Simulation summary

atomic F on the Si-terminated hexagonal MoSi2(10-11) surface (1.4 F atoms/nm², most stable site) was studied in rev-vdW-DF2, where its lowest of the three vibrational frequencies of F (host atoms fixed) equals 103 cm^-1, its middle of the three vibrational frequencies of F (host atoms fixed) equals 161 cm^-1 and its frequency ν of the stiffest of the three localized F modes with the host held fixed equals 584 cm^-1.
an O vacancy near the interface of monoclinic HfO2(001) on amorphous SiO2 (2.6 Å into the monoclinic HfO2 from interface 2, total charge +1, reaction: H in the O vacancy → the vacancy + H on a nearby anion) was studied in HSE06 (remark: one path at one site in one model; not checked against measurements), where its forward reaction barrier equals 3.42 eV, its Ea,rev equals 0.42 eV and its reaction energy, ΔE equals 3.00 eV.
Within r2SCAN + T-matrix, Cr on the Al site (CrAl) in aluminium nitride (AlN) (net charge: +1, number of unpaired electrons: 2) (remark: not checked against measurements; the defect's scattering is probably a little low; a charged defect's resonance can depend on the cell's size; leaves out scattering by the defect's spin or reorientation) is found to have a lowest resonant phonon-scattering frequency, sharp or broad, from the scattering phase shifts of 6.1 THz.
Within r2SCAN with semicore states, a Ga atom (bonded to 4 O at 1.82 to 1.86 Å) in a-GaZnO (Ga:Zn = 2:1) (defect-free, melt-quenched sample 6) (remark: such values missed their lab check; a learned potential made the glass; the sign means little, as η is near 1) is found to have a ⁷¹Ga C_Q of 14.3 MHz.
Zn at the Σ3 (112)[1-10] symmetric tilt grain boundary in fcc Rh (1.41 solute atoms per nm²) was studied in r²SCAN (remark: this method missed its lab check), where its segregation energy at the most stable site, relative to the most stable site in bulk Rh (negative = bound) equals -0.11 eV.
A zinc divacancy (VZn–VZn) in zinc monoselenide (ZnSe) (lowest-energy configuration for each charge state) was studied in HSE06 (remark: the pair may not be bound; not checked against measurements), where its lowest principal value of the defect elastic dipole, q = -4, Fermi energy at the valence-band maximum (expansion positive) equals -6.2 eV, its elastic dipole P_mid (intermediate eigenvalue, positive for outward expansion of the crystal), charge -4, EF = VBM equals -5.4 eV and its largest principal elastic dipole component, q = -4, Fermi level referenced to and set at the VBM (positive sign for lattice dilation) equals -5.2 eV.
Within transition-state theory on RPBE//r2SCAN+rVV10, the etch step *RuO2 + *F → RuO2F(g) (the Ru is an adatom, and takes F from the terrace) on Ru(10-10) bearing 1.1 terrace F per nm² (in-plane supercell area: 0.92 nm2) (remark: not checked against measurements; its electronic state is in doubt; r2SCAN+rVV10's magnetism here may be an artefact; the products lie above the transition state) is found to have a log10 of the rate constant for crossing the barrier (in s⁻¹) at 25 °C of 1.6, a log10 of the rate constant for crossing the barrier (in s⁻¹) at 250 °C of 6.3 and a log10 of the rate constant for crossing the barrier (in s⁻¹) at 600 °C of 8.8.
dicobalt hexacarbonyl tert-butylacetylene adsorbed on bare GaN(10-10) (not dissociated, surface concentration 0.55E14 cm-2) was studied in r2SCAN+rVV10 (remark: at best metastable, as a reacted form is lower in r2SCAN+rVV10), where its surface preparation energy (distortion to the adsorption geometry) equals 2.45 eV, its adsorbate contribution to the deformation energy equals 3.27 eV, its adsorbate-surface interaction energy relative to the deformed fragments equals -9.81 eV and its nonlocal dispersion component of E_ads equals -1.06 eV.
The reaction In(CH3)3(g) → In(CH3)2* + CH3* (dissociative adsorption) at the two atoms of one dimer (bare Ge and bare Ge) on otherwise H-terminated Ge(001)-(2×1) (2.56 nm² simulation cell) was studied in r2SCAN+rVV10, where its length of the newly formed In-Ge bond in the product equals 2.62 angstrom and its length of the newly formed C-Ge bond in the product equals 1.97 angstrom.
The etch step (*Si)3Si(CH3) + HCl(g) → (*Si)3SiCl + CH4(g) (HCl replacing CH3) on slab of Si(111) in which every first-layer atom is bonded to one CH3 (lateral cell size: 1.15 nm²) was studied in HSE06-D3(BJ)//r2SCAN+rVV10 (remark: r2SCAN+rVV10 missed its lab check on barriers; a lower path may exist), where its activation barrier relative to the adsorbed reactants equals 2.19 eV, its E(TS) − E(separated reactants) equals 2.04 eV, its Ea,rev (from adsorbed products) equals 3.42 eV and its maximum energy increase from any state to any later state along the reaction path, counting desorption equals 2.19 eV.
The recoil ejection of HfBr from the surface of hydroxylated monoclinic HfO2(001), with 7.6 bridging OH per nm², then modified (OH replaced by Br: 0.9 per nm²) (centre-of-mass kick of 17.0 eV on HfBr along the outward normal, anchored by 6 Hf-O bonds, Hf 2.44 Å under the highest atom, 1.06 nm² cell, 0 K, one trajectory, fragment defined as the kicked atoms plus attached ligands, excluding any that came off) was studied in r2SCAN molecular dynamics (remark: may be off, as the trajectory didn't conserve energy well), where its kinetic energy of the leaving fragment in the normal direction, t = 149.56 fs equals 2.41 eV, its kinetic energy of the leaving fragment in the normal direction, t = 190.7 fs equals 1.70 eV, its kinetic energy of the leaving fragment in the normal direction, t = 233.14 fs equals 1.79 eV and its kinetic energy of the leaving fragment in the normal direction, t = 281.46 fs equals 1.37 eV.
the SnSSe/SnSe2 heterobilayer (SnSSe on top, ordered Se-Sn-S from the bottom) under interlayer sliding from AbC AcB to AbC BaC stacking (anion positions in capital letters, lowest plane first, strained to remove the lattice mismatch) was studied in rev-vdW-DF2 (remark: not checked against measurements; sensitive to the choice of valence shells), where its areal interlayer binding energy of the AbC AcB stacked bilayer equals 18.74 meV/Å^2, its sliding energy barrier per unit cell out of AbC AcB stacking equals 27.09 meV per unit cell, its area-normalized sliding barrier from AbC AcB stacking equals 2.170 meV/Å^2, its sliding energy barrier per unit cell out of AbC BaC stacking equals 19.68 meV per unit cell and its maximum lateral shear stress between the layers, starting from AbC AcB stacking equals 469 MPa.
The reaction HF(g) → HF(surface, split or whole) on H-saturated 4H-SiC(000-1) (one H on each topmost C) after 1.0 HF/nm² of adsorption (in-plane supercell area: 0.98 nm2) was studied in RPBE//r2SCAN+rVV10 (remark: r2SCAN+rVV10 missed its lab check on metals; a rebuilt layer, which a real surface needn't reach; on the hexagonally stacked one of this polytype's two terraces), where its coverage-averaged reaction energy, 0 → this coverage equals -0.54 eV.
Within PBEsol on r2SCAN+rVV10 geometries, perovskite BaZrO3 with 1 Bi for Ba and 1 Na for Ba in 8 formula units (lowest arrangement found, stress-free, space group Pm, pseudocubic axes a ≤ b ≤ c) (remark: not checked against measurements) is found to have an average a-axis dynamical effective charge of oxygen of -2.94 e, a ⟨Z*bb⟩ of O of -2.87 e and a mean oxygen Born dynamical charge along c of -2.87 e.
O_i near the amorphous-Al2O3/β-Ga2O3(-201) heterointerface (4.2 Å into the β-Ga2O3 from interface 1, bonded to 2 O at charge +2, bonded to 3 Ga at charge -2) was studied in r²SCAN (remark: one site in one model; a metastable level in HSE06; not converged with the cell's size; the same calculation in HSE06 missed its lab check), where its ε(-1/-2) above the β-Ga2O3 valence band maximum equals 1.97 eV.
Within PBEsol on r2SCAN geometries, an extra Mg atom in amorphous Ru46W28N26 (relaxed from the largest voids, mean over sites) (remark: the same calculation in r2SCAN missed its lab check; a learned potential made the glass; the glass settled further at some sites; single hops understate the barrier to diffusion) is found to have a lowest hopping barrier (single jump) of 1.36 eV and a dissolution energy at the saddle point of the lowest-barrier hop, relative to bulk Mg of 0.72 eV.
Within HSE06 (relaxed in HSE06) + transition-state theory with r2SCAN prefactors, oxygen vacancy in amorphous In–Ga–Zn–O (In:Ga:Zn = 10:1:1) (sample average) (remark: a learned potential made the glass; not checked against measurements) is found to have a log10 D (cm²/s) at 100 °C, q = +2 of -19.9, a log10 D (cm²/s) at 200 °C, q = +2 of -16.0, a log10 D (cm²/s) at 300 °C, q = +2 of -13.6 and a log10 D (cm²/s) at 400 °C, q = +2 of -11.8.
Tc on the Si site (TcSi) in β-trisilicon tetranitride (total magnetic moment 3 μB for q = -4 and 2 μB for q = -5) was studied in HISS (remark: one charge is never the lowest (negative U); an unsure charge correction; such values missed their lab check), where its free-to-bound emission linewidth at 0 K (electron capture in charge state -4) equals 0.52 eV and its free-to-bound emission linewidth at 0 K (hole capture in charge state -5) equals 0.52 eV.
A Ga atom (bonded to 4 O at 1.80 to 1.90 Å) in non-crystalline In–Ga–Zn oxide with [In]:[Ga]:[Zn] = 2:3:1 (defect-free, melt-quenched sample 8) was studied in r2SCAN with semicore states (remark: such values missed their lab check; a learned potential made the glass; the sign means little, as η is near 1), where its ⁷¹Ga C_Q equals 15.3 MHz.
Within DD-PBE0 on HSE06 geometries, S on P's site next to a vacancy of Ga in zinc-blende GaP (space group F-43m) (charge -1, spin 1/2, about Cs symmetry, nucleus: P with 4 Ga at 2.36 to 2.38 Å, 3.97 Å from the atom with the most spin, mean of 2 alike) (remark: the isotropic part lacks core polarization) is found to have an isotropic ³¹P hyperfine coupling constant of 13.3 MHz and an axial hyperfine parameter b of phosphorus-31 (with A∥ = a + 2b) of 8.82 MHz.
An O atom (neighbours Zn at 1.89 Å (which has 2 O), Zn at 2.00 Å (4 O), Zn at 2.02 Å (4 O), Zn at 2.04 Å (4 O); 3.28 Å from the defect) at an O vacancy holding one H (charge 0; as H on metal; the missing O was bonded to 4 Zn; nearest metals Zn at 1.9 Å, Zn at 2.0 Å, Zn at 2.1 Å, Zn at 2.4 Å and Zn at 3.6 Å) in amorphous Ga-Zn oxide (Ga:Zn = 1:5) was studied in HSE06 on r2SCAN geometries (remark: a learned potential made the glass; this form is never the stable one in HSE06), where its atomic s spin population ρs in the PAW sphere equals 0.005 electrons and its p-orbital spin population in the atom's PAW sphere equals 0.042 electrons.
Within r²SCAN, a Zn atom (bonded to 4 O and 1 H; to 4 O without the defect; 1.75 Å from the defect) at an O vacancy holding one H (charge -1; as H on metal; the missing O was bonded to 1 Ga and 2 Zn; nearest metals Zn at 1.6 Å, Ga at 1.7 Å, Zn at 2.1 Å, Zn at 3.2 Å and Ga at 3.3 Å) in amorphous In-Ga-Zn oxide (In:Ga:Zn = 1:1:2) (remark: not checked against measurements; a learned potential made the glass; it may ionize in a larger cell; metals trap two of the electrons, and in HSE06 such forms are almost never as stable as charge +1; without the cell's charged background, about 0.2 eV higher per unit of positive charge; with the core hole its sign may differ) is found to have a Zn 1s binding energy shift without final-state effects, relative to the Zn average in the defect-free film of -0.13 eV and an initial-state chemical shift of the Zn 1s XPS binding energy from the same atom's defect-free value of -0.09 eV.
An H atom (of a hydroxyl; nearest O at 0.968 and 2.46 Å; its O has In at 2.10 Å (which has 6 O), Zn at 2.11 Å (4 O), Zn at 2.43 Å (5 O)) at interstitial H (charge +1; as a hydroxyl; nearest metals Zn at 2.5 Å, In at 2.6 Å, Zn at 2.6 Å, Zn at 2.6 Å and In at 3.0 Å) in amorphous In-Zn oxide (In:Zn = 1:2) was studied in HSE06 on r2SCAN geometries (remark: such values missed their lab check, which had only other elements; a learned potential made the glass; includes a lasting rearrangement of the glass), where its ²H quadrupole coupling constant C_Q equals 0.300 MHz and its η (EFG) equals 0.04.
Interstitial H (charge +1; 2.3 Å into the Al0.25Ga0.75N from the interface at the N face (000-1) of GaN; nearest its centre are H at 0.0 Å, N at 1.0 Å and Ga at 1.9 Å) in a stack of Al0.25Ga0.75N coherently grown on (0001)-oriented GaN was studied in PBEsol on HSE06 geometries (remark: atoms' shifts narrowly missed their lab check; one small model of the interface; the alloy is an ordered stand-in), where its change in N 1s binding energy on introducing the defect (initial-state model, 2-atom average at 3.2 Å from the defect centre) equals 0.31 eV, its change in N 1s binding energy on introducing the defect (initial-state model, 2-atom average at 3.3 Å from the defect centre) equals 0.32 eV, its change in Ga 2p binding energy on introducing the defect (initial-state model, 2-atom average at 3.3 Å from the defect centre) equals 0.34 eV and its change in N 1s binding energy on introducing the defect (initial-state model, 2-atom average at 3.4 Å from the defect centre) equals 0.33 eV.